Computed values

[HSE06] Ti6Al2O (space group P-3m1), 9 GPa: calculated E_gap = 0.00 eV
[r2SCAN] Ta7Co6 (space group R-3m), +0.5% biaxial strain parallel to (0001): relative change in the (0001) interplanar spacing = -0.372 %